At the ωB97X-D3(BJ) level, the gas-phase protolysis Rh(acac)(cod) + (CH3)3CNH2 → Rh((CH3)3CNH)(cod) + Hacac (Hacac: acetylacetone (enol), acac: acetylacetonate, cod: 1,5-cyclooctadiene) shows an internuclear separation of the reacting Rh–O bond in the first reactant of 2.05 Å, a Mayer bond order (MBO) of the reactive Rh–O bond in the first reactant of 0.70, a Hirshfeld partial charge on the Rh atom of the first reactant of 0.34 e, a R_H–N (reacting bond in reactant 2) of 1.02 Å and a H–N Mayer bond order in the second reactant (reacting bond) of 0.99.

According to ωB97X-D3(BJ), the gas-phase ligand exchange Rh(acac)(cod) + SiH3N(CH3)2 → Rh(N(CH3)2)(cod) + SiH3OC(CH3)(CHC(CH3)(O)) (acac: acetylacetonate, cod: 1,5-cyclooctadiene) has an internuclear separation of the reacting Rh–O bond in the first reactant of 2.05 Å, a Mayer bond order (MBO) of the reactive Rh–O bond in the first reactant of 0.70, a Hirshfeld partial charge on the Rh atom of the first reactant of 0.34 e, a R_Si–N (reacting bond in reactant 2) of 1.72 Å, a Si–N Mayer bond order in the second reactant (reacting bond) of 1.11 and a Hirshfeld (stockholder) charge of silicon in the second reactant of 0.34 e.

At the ωB97X-D3(BJ) level, the product complex of the gas-phase ligand exchange Rh(C2H4)2(acac) + AlCl3 → Rh(C2H4)2Cl + Al(acac)Cl2 (singlet; acac: acetylacetonate) shows an interatomic distance R(Rh-O) for the bond cleaved during the reaction of 4.59 Å, a Mayer bond order (MBO) of the Rh–O bond cleaved during the reaction of 0.00, an interatomic distance R(Al-Cl) for the bond cleaved during the reaction of 2.33 Å, a Mayer bond order (MBO) of the Al–Cl bond cleaved during the reaction of 0.60, a rhodium–chlorine distance for the bond that the reaction forms of 2.38 Å and a MBO of the Rh–Cl bond that forms in the reaction of 0.54.